Compound	System	Functional	Remark	Result
amorphous InGaZnO4	Zn atom (bonded to 4 O; to 5 O without the defect; 2.32 Å from the defect) at an O vacancy (charge +2; the missing O was bonded to 1 Ga and 3 Zn; nearest metals Zn at 2.1 Å, Zn at 2.1 Å, Ga at 2.1 Å, Zn at 2.3 Å and Ga at 3.1 Å)	HSE06 on r²SCAN geometries	such values missed their lab check; a learned potential made the glass	quadrupole coupling C_Q of ⁶⁷Zn -32.8 MHz
amorphous Al2O3 surface bearing 7.2 OH groups per nm²	reaction EtI → I* + C2H5* (EtI = iodoethane), A = 1.11 nm², P = 10 Pa	transition-state theory on HSE06-D3(BJ)//r²SCAN+rVV10	r2SCAN+rVV10 missed its lab check on sticking probabilities; one patch of a glass that a learned potential made; other bonds change too; the product can fall back, so it assumes a further step that takes 1 s; the slab has a lower form; with estimated vibrations	log10 of the net rate per site in s⁻¹, ignoring competing reactions (150 °C) -9.0; log10 of the net rate per site in s⁻¹, ignoring competing reactions (250 °C) -8.7; log10 of the net rate per site in s⁻¹, ignoring competing reactions (350 °C) -9.5; log10 of the net rate per site in s⁻¹, ignoring competing reactions (450 °C) -10.1
MoCp2Cl2 adsorbed on Mo(110)	-	detailed balance with unit sticking on optB88-vdW//rev-vdW-DF2	the same calculation in rev-vdW-DF2 missed its lab check on binding energies; some starts fell apart, so it may be short-lived	log10 of the desorption rate constant in s⁻¹ (200 °C) -16.6; log10 of the desorption rate constant in s⁻¹ (300 °C) -10.6; log10 of the desorption rate constant in s⁻¹ (400 °C) -6.4
baddeleyite-type hafnium(IV) oxide	N interstitial, charge +2, spin 1/2, about C1 symmetry, nucleus: Hf with 7 O at 2.06 to 2.27 Å and 1 N at 2.40 Å, 2.4 Å from the atom with the most spin	DD-PBE0 on HSE06 geometries	-	net spin on the atom (in its Voronoi cell) -0.007 electrons